Calculated properties

[r²SCAN+rVV10] 1T-TiSe2, substitutional Sn on the Se site, 1 in 18: density of states within about 0.4 eV of the Fermi energy = 0.493 states/eV per atom
[DFT (PBEsol)] La3Ru2 (R-3c): density of states within about 0.4 eV of the Fermi energy = 0.692 states/eV per atom